Compound & System & Theory & Remark & Total energy minus the energies of bulk wurtzite (B4, P63mc) and isolated H2O at 0 K [meV per cation] \\
\hline
a free-standing (100) film of 8 cation layers cut from rock salt (Fm-3m) GaN & 2×2 cell, with 2 H2O taken up on each face per 36 Å² cell & r²SCAN on r²SCAN+rVV10 geometries & not checked against measurements; it may have no barrier to the lower form; only metastable & 731.6 \\